Compound; Case; Method; Remark; Result
Hf₀.₅Zr₀.₅O₂:(In,Nb) in the polar Pca2₁ phase, on 12.5% and 12.5% of cation sites respectively; stress-free boundary conditions, one quasirandom Hf₁₂Zr₁₂In₄Nb₄O₆₄ simulation cell, whole-cell polarization switching that swaps polar and spacer layers; r2SCAN; not checked against measurements; "ΔE(reversed − initial), same dopant site occupancy 0.0 meV per formula unit; half the switched polarization along c 50.5 μC/cm2"
ZrO₂:(Ca,Ta) in the polar Pca2₁ phase, on 3.12% and 6.25% of cation sites respectively; stress-free boundary conditions, one quasirandom Zr₂₉Ta₂CaO₆₄ simulation cell, whole-cell polarization switching that swaps polar and spacer layers; r2SCAN; not checked against measurements; "ΔE(reversed − initial), same dopant site occupancy 0.1 meV per formula unit; half the switched polarization along c 51.7 μC/cm2"
Gd-doped polar orthorhombic Hf₀.₅Zr₀.₅O₂ (Pca2₁) with Gd on 6.25% of cation sites and charge-compensating vacancies on 1.56% of O sites; Hf₁₅Zr₁₅Gd₂O₆₃ SQS (one configuration), (001) film strained biaxially by 0%, collective polarization reversal with role reversal of polar and spacer layers; PBEsol; not checked against measurements; "ΔE(reversed − initial), same dopant site occupancy 18.9 meV per formula unit; half the switched polarization along c 48.8 μC/cm2"
orthorhombic (oIII, Pca2_1) ZrO₂ with 4.69% of its oxygen sites left vacant without charge compensation; zero stress, Zr₃₂O₆₁ supercell, homogeneous switching with the polar and spacer layers exchanging roles; LDA; "not checked against measurements; an electronic state is unsure"; ΔE(reversed − initial), same dopant site occupancy 19.1 meV per formula unit
ZrO₂:(La,Ta) in the polar Pca2₁ phase, on 6.25% and 6.25% of cation sites respectively; cell relaxed to zero stress, single Zr₂₈La₂Ta₂O₆₄ SQS, all units switched together via the tetragonal structure; r2SCAN; not checked against measurements; "ΔE(reversed − initial), same dopant site occupancy -6.4 meV per formula unit; half the switched polarization along c 48.9 μC/cm2"
orthorhombic Pca2_1 ZrO₂:Y (6.25% of cation sites) with compensating vacancies on 1.56% and additional uncompensated vacancies on 3.12% of the O sites; stress-free boundary conditions, one quasirandom Zr₃₀Y₂O₆₁ simulation cell, whole-cell polarization switching that swaps polar and spacer layers; r2SCAN+rVV10; "not checked against measurements; an electronic state is unsure"; "ΔE(reversed − initial), same dopant site occupancy 13.7 meV per formula unit; half the switched polarization along c 51.0 μC/cm2"
orthorhombic Pca2_1 Hf₀.₅Zr₀.₅O₂:Y (6.25% of cation sites) with compensating vacancies on 1.56% and additional uncompensated vacancies on 1.56% of the O sites; cell relaxed to zero stress, single Hf₁₅Zr₁₅Y₂O₆₂ SQS, all units switched together via the tetragonal structure; PBEsol; not checked against measurements; "ΔE(reversed − initial), same dopant site occupancy 13.1 meV per formula unit; half the switched polarization along c 48.4 μC/cm2"
polar o-ZrO₂ with 25% of the cations replaced by Ti; stress-free boundary conditions, one quasirandom Zr₂₄Ti₈O₆₄ simulation cell, whole-cell polarization switching that swaps polar and spacer layers; PBEsol; not checked against measurements; "ΔE(reversed − initial), same dopant site occupancy -13.6 meV per formula unit; half the switched polarization along c 45.9 μC/cm2"
polar o-ZrO₂ with 3.12% of the cations replaced by Ti; stress-free boundary conditions, one quasirandom Zr₃₁TiO₆₄ simulation cell, whole-cell polarization switching that swaps polar and spacer layers; r2SCAN+rVV10; not checked against measurements; "ΔE(reversed − initial), same dopant site occupancy 0.0 meV per formula unit; half the switched polarization along c 53.2 μC/cm2"
polar orthorhombic (Pca21) Hf0.5Zr0.5O2 with Al on 12.5% of the cation sites, Ge on 6.25% of the cation sites and compensating vacancies on 3.12% of the O sites; stress-free, one quasi-random Hf13Zr13Al4Ge2O62 cell, uniform polarization reversal with the polar and spacer layers swapping roles; r2SCAN+rVV10; "not checked against measurements; the polar phase is strongly distorted"; "ΔE(reversed − initial), same dopant site occupancy -20.2 meV per formula unit; half the switched polarization along c 35.1 μC/cm2"
polar orthorhombic (Pca21) Hf0.5Zr0.5O2 with La on 6.25% of the cation sites and Ta on 6.25% of the cation sites; stress-free, one quasi-random Hf14Zr14La2Ta2O64 cell, uniform polarization reversal with the polar and spacer layers swapping roles; r2SCAN; not checked against measurements; "ΔE(reversed − initial), same dopant site occupancy -4.0 meV per formula unit; half the switched polarization along c 49.9 μC/cm2"
polar o-ZrO₂ with 6.25% of the cations replaced by Sn; stress-free boundary conditions, one quasirandom Zr₃₀Sn₂O₆₄ simulation cell, whole-cell polarization switching that swaps polar and spacer layers; LDA; not checked against measurements; "ΔE(reversed − initial), same dopant site occupancy 0.0 meV per formula unit; half the switched polarization along c 54.9 μC/cm2"
polar orthorhombic (Pca21) HfO2 with Ba on 3.12% of the cation sites and compensating vacancies on 1.56% of the O sites; (001) film at +1% biaxial strain, one quasi-random Hf31BaO63 cell, uniform polarization reversal through the tetragonal structure; PBEsol; "not checked against measurements; the tetragonal structure is no minimum here, so the path may pass by others"; "ΔE(reversed − initial), same dopant site occupancy 41.4 meV per formula unit; half the switched polarization along c 45.9 μC/cm2"
polar o-ZrO₂ with 6.25% of the cations replaced by Ti; Zr₃₀Ti₂O₆₄ SQS (one configuration), (111) film strained biaxially by -3%, collective polarization reversal with role reversal of polar and spacer layers; r2SCAN+rVV10; not checked against measurements; "ΔE(reversed − initial), same dopant site occupancy 0.0 meV per formula unit; half the switched polarization along c 61.7 μC/cm2; out-of-plane Ps 37.2 μC/cm2"
Mo-substituted orthorhombic Pca2_1 HfO₂ (Mo on 6.25% of cation sites) compensated by vacancies on 3.12% of cation sites; stress-free boundary conditions, one quasirandom Hf₂₉Mo₂O₆₄ simulation cell, whole-cell polarization switching that swaps polar and spacer layers; PBEsol; not checked against measurements; "ΔE(reversed − initial), same dopant site occupancy 7.4 meV per formula unit; half the switched polarization along c 56.5 μC/cm2"
polar orthorhombic (Pca21) Hf0.25Zr0.75O2 with Ce on 3.12% of the cation sites; stress-free, one quasi-random Zr24Hf7CeO64 cell, uniform polarization reversal with the polar and spacer layers swapping roles; r2SCAN; not checked against measurements; "ΔE(reversed − initial), same dopant site occupancy -1.0 meV per formula unit; half the switched polarization along c 50.6 μC/cm2"